DFT results

We ran PBEsol on r2SCAN geometries on substitutional Sb on the Ta site in amorphous TaC (site average) (remark: not checked against measurements; a learned potential made the glass; other atoms move most in some hops; sites were chosen for an easy hop of the host's atom) and found that its migration barrier into a neighboring Ta vacancy is 0.85 eV and its relative activation energy for vacancy hopping vs Ta (barrier difference less binding) is -1.41 eV.